Crystal & System & Method & Remark & Computed Eg(Γ) before the molecule arrives [eV] & Computed Γ-point band gap of the supercell in the pre-reaction complex [eV] & Computed HOMO–LUMO gap of the transition-state cell at Γ [eV] & Computed band gap Eg of the simulation cell (Γ point, product) [eV] \\
\hline
borophosphosilicate glass with three B and two P to 14 Si (modelled as Si28B6P4O75) & reaction P-O + CH3OH → P-OCH3 + H-O of one molecule with one P-O bond, at one 1.57 Å bond picked as typical, with the attacked P bonded to 4 O, and the leaving O to 1 P and 1 Si at an angle of 123° to the bond & PBE0-D3(BJ) on r2SCAN+rVV10 geometries & the glass is a bond-switching model & 7.81 & 6.48 & 7.36 & 7.74 \\